Computed values

When GdScS<sub>3</sub> (Pnma) is calculated with DFT-r2SCAN, the shear modulus G is 39 GPa and the Young's modulus of elasticity is 100 GPa.